DFT results

Rb2CuTaSe4 [P-1], Zn substituting for Cu, 1 in 4
functional: MACE-MPA-0 (machine-learned potential)
substitution energy E_sub: -0.10 eV